* InAl<sub>2</sub>N<sub>3</sub>(11-20) (P3m1, no. 156), 8.1 Å film: PBE+D3 VBM depth below vacuum 5.06 eV
* Sn<sub>3</sub>Ge<sub>2</sub>(100) (P4/mbm, no. 127), 12.0 Å film: WC (remark: doubtful: it includes the strain energy of another functional's geometry) surface energy 0.45 J/m2
* YCu<sub>2</sub>(100) (Imma, no. 74), 6.4 Å film: DFT-PBEsol density of states N(E) averaged over approximately E<sub>F</sub> ± 0.2 eV 0.751 states/eV per atom
* Zr<sub>3</sub>TiO<sub>8</sub> (I-42m, no. 121): rigid-ion Morse (force field) atomic volume 11.2 A^3/atom
* PbFCl-type BaFCl, neutral H<sub>i</sub>, 24-atom cell: DFT-PBE calculated largest eigenvalue gap in the neighborhood of the Fermi level 1.998 eV, calculated HOMO-LUMO gap 1.998 eV
* Sn3S5Se (P3m1), Bi substituting for S (site 2 of 5), 1 in 20: r2SCAN+rVV10 (remark: doubtful) total spin magnetic moment of the cell 0.125 μ_B, max. atomic spin moment m<sub>s</sub> 0.047 μ_B
* NiGaS<sub>2</sub>BrCl, 2D sheet: DFT-PBEsol (remark: doubtful) electron spin polarization in an energy window around E<sub>F</sub> 4.23 %
* columbium carbide (NbC), (001) surface slab, about 11 Å thick: WC density of states N(E) averaged over approximately E<sub>F</sub> ± 0.2 eV 0.370 states/eV per atom
* WSSe (R3m, no. 160), 2D sheet, 5 layers: PBE+D3(BJ) nearest-neighbor distance averaged over all atoms 2.453 angstrom, height difference Δz between the highest and lowest atoms 28.06 angstrom, mean interlayer d-spacing 6.200 angstrom
* zinc-blende germanium carbide, neutral Li<sub>i</sub>, 54-atom cell, C-rich: DFT (LDA) (remark: doubtful: it includes the strain energy of another functional's geometry) formation energy 1.25 eV
* γ-CuTi-type TiAg(100), 4.3 Å film: DFT-PBEsol nearest-neighbor distance averaged over all atoms 2.681 angstrom, film thickness measured between the outermost atomic centers 2.975 angstrom, shortest interatomic contact 2.463 angstrom
* SnSSe (Cm), Sb substituting for Se (site 4 of 4), 1 in 8: PBE+D3(BJ) energy of substitution 1.56 eV
* Ru<sub>2</sub>PtNi(010) (C2/m, no. 12), 6.7 Å film: r2SCAN+rVV10 density of states N(E) averaged over approximately E<sub>F</sub> ± 0.2 eV 1.644 states/eV per atom
* half-Heusler MgCuSn(110), 10.9 Å film: DFT-PBEsol (remark: doubtful) density of states N(E) averaged over approximately E<sub>F</sub> ± 0.2 eV 0.335 states/eV per atom
* In<sub>2</sub>GaAlN<sub>4</sub> (I-4, no. 82), neutral Ga<sub>i</sub>, 32-atom cell, from the pure elements: PET-OMat-S (machine-learned potential) formation energy 6.14 eV
* BaSrHfZrO<sub>6</sub> (I-4, no. 82): DFT-PBE cell length a 5.870 angstrom, lattice parameter c 8.411 angstrom, crystal density 6.769 g/cm³, nearest-neighbor distance averaged over all atoms 2.222 angstrom, shortest interatomic contact 2.093 angstrom